Calculated properties

r²SCAN+rVV10//rev-vdW-DF2 gives Ti(CH3)2 adsorbed on the (131) surface of C54-phase TiSi2 with mixed Si/Ti termination (lattice parameters a < b < c) (remark: the same calculation in rev-vdW-DF2 missed its lab check) a formation energy E_f with respect to solid titanium and gaseous CH4 and H2 of -0.96 eV.
r²SCAN predicts that near-interface H interstitial in HfO2/Si(001) (0.6 Å into the amorphous HfO2 from interface 2, the lower (001) face of Si against HfO2, bonded to 1 O at charge +1, bonded to 1 Si at charge -1, Fermi level at the VBM of Si, against H2 molecules) (remark: one site in one model; not checked against measurements) has a defect formation energy E_f for q = +1 of -0.19 eV, a defect formation energy E_f for q = 0 of 1.04 eV and a defect formation energy E_f for q = -1 of 0.83 eV.
rev-vdW-DF2 predicts that Ir(CH2CHCHCH2)Cp adsorbed on Ir(211) precovered with 7.7 NH per nm² (1.82 nm² surface supercell) (remark: this method missed its lab check on clean surfaces) has a formation energy (against Ir(CH2CHCHCH2)Cp(g)) of -1.95 eV and an adsorption energy relative to that on the clean surface (positive = destabilized) of 2.51 eV.
optB88-vdW//rev-vdW-DF2 gives CH3C(C)O adsorbate on RhSi(011) in the MnP structure type (axis setting b < a < c), Si-terminated and precovered with 15.2 Si atoms per nm² (1.58 nm² surface supercell) (remark: the same calculation in rev-vdW-DF2 missed its lab check on clean surfaces; the surface itself rearranges) a formation energy (gas-phase references: CH4, H2O, H2) of 2.75 eV and an adsorption energy relative to that on the clean surface (positive = destabilized) of -0.31 eV.
HISS gives interstitial O in amorphous Ga-Zn oxide (Ga:Zn = 1:5) (at a site where it rests at charge 0 as a peroxide ion, with O bonded to Zn at 2.02 Å, Zn at 2.03 Å, Zn at 2.10 Å, and O bonded to Zn at 1.96 Å, Zn at 2.16 Å, Fermi level at the conduction band minimum, against ½O2) (remark: a learned potential made the glass; not checked against measurements, and a related check on crystals missed; a single hole may be bound too weakly; one site in one model; includes a lasting rearrangement of the glass) an E^f (q = -1) of -0.01 eV.
r²SCAN gives a C vacancy near the interface of nitrided SiO2 on the polar faces of 4H-SiC (1.3 Å into the 4H-SiC from interface 1, the Si face, (0001), of 4H-SiC against nitrided SiO2, at a site bonded to 4 Si, Fermi level at the VBM of 4H-SiC, against graphite) (remark: one site in one model; not checked against measurements) a defect formation energy E_f for q = 0 of 4.18 eV, a defect formation energy E_f for q = -1 of 6.56 eV and a defect formation energy E_f for q = -2 of 9.25 eV.
r²SCAN+rVV10//rev-vdW-DF2 predicts that CC(O)CC(CF3)O adsorbed on the Al/Cu-terminated (101) surface of θ-CuAl2 (remark: the same calculation in rev-vdW-DF2 missed its lab check) has a formation energy referenced to gas-phase CH4, H2O, HF and H2 of 8.65 eV.
rev-vdW-DF2 gives Ir(C2H4) on the Al/Ir-terminated (110) surface of IrAl at an initial AlCl coverage of 5.9 nm⁻² (1.02 nm² surface supercell) (remark: this method missed its lab check on clean surfaces) a formation energy E_f with respect to solid iridium and gaseous CH4 and H2 of 0.46 eV and an adsorption energy relative to that on the clean surface (positive = destabilized) of -1.83 eV.
rev-vdW-DF2 gives BH2* on Mo(321) at an acac precoverage of 1.8 nm⁻² (1.67 nm² cell, acac: acetylacetonate) (remark: this method missed its lab check on clean surfaces; the layer has a lower arrangement that the search missed) a reaction energy of formation from gaseous BH3 and gaseous H2 of -2.79 eV.
HSE06 gives missing oxygen atom in amorphous In-Ge oxide with an In-to-Ge atomic ratio of 5:1 (O site with 2 In + 1 Ge neighbours, averaged over 7 sites, EF = CBM, ½O2 reference) (remark: a learned potential made the glass; not checked against measurements) an E^f (q = +2) of 2.35 eV.
HISS predicts that the H interstitial near the interfaces of a Hf0.5Zr0.5O2/SiO2/Si(001) gate stack (1.7 Å into the amorphous SiO2 from interface 2, the first interface of SiO2 with Hf0.5Zr0.5O2, bonded to 1 O at charge +1, bonded to 2 Hf at charge -1, Fermi level at the VBM of Si, against H2 molecules) (remark: one site in one model; not checked against measurements) has a defect formation energy E_f for q = +1 of -0.46 eV and a defect formation energy E_f for q = 0 of 2.52 eV.
HISS predicts that a substitutional fluorine impurity (F_O) in amorphous In-Ga-Zn-O of composition In:Ga:Zn = 4:1:1 (at an O site with original In–O bond lengths of 2.08, 2.12 and 2.13 Å, EF at the CBM, referenced to ½F2 and ½O2) (remark: a learned potential made the glass; not checked against measurements; one site in one model; includes a lasting rearrangement of the glass) has an E^f (q = +1) of -1.12 eV.
HISS gives Al on Zr's site near the interface of amorphous ZrO2 on amorphous Al2O3 (4.7 Å into the amorphous ZrO2 from interface 1, at a site bonded to 6 O, Fermi level at the VBM of amorphous ZrO2, against fcc Al and hcp Zr) (remark: one site in one model; a hybrid's energy for a metal is a doubtful reference; not checked against measurements) a defect formation energy E_f for q = 0 of 4.82 eV and a defect formation energy E_f for q = -1 of 6.08 eV.
r²SCAN+rVV10//rev-vdW-DF2 predicts that AlH(CH3) adsorbed on aluminum-terminated RuAl(100) after deposition of 14.9 at./nm² of aluminum (1.07 nm² surface supercell) (remark: the same calculation in rev-vdW-DF2 missed its lab check on clean surfaces; the layer is metastable) has a formation energy referenced to solid aluminum and CH4 gas of 0.05 eV and an adsorption energy relative to that on the clean surface (positive = destabilized) of -0.17 eV.
HISS gives S on O's site near the interface of amorphous HfO2 on monolayer MoS2 (0.9 Å into the amorphous HfO2 from interface 2, at a site bonded to 3 Hf, Fermi level at the VBM of monolayer MoS2, against orthorhombic S8 and O2 molecules) (remark: one site in one model; includes a wider rearrangement of the stack; not converged with the cell's size; not checked against measurements) a defect formation energy E_f for q = +4 of -2.36 eV and a defect formation energy E_f for q = +3 of -0.81 eV.
HSE06 predicts that Ga vacancy point defect near the junction of GaN(0001) and Al0.5Ga0.5N lattice-coherent with it in the plane (1.6 Å into the GaN from interface 2, the N face, (000-1), of GaN against Al0.5Ga0.5N, at a site bonded to 4 N, Fermi level at the VBM of GaN, against α-Ga) (remark: one site in one model; the defect moves or rebonds away from this site; not converged with the cell's size; a hybrid's energy for a metal is a doubtful reference; not checked against measurements) has a defect formation energy E_f for q = +3 of 5.37 eV.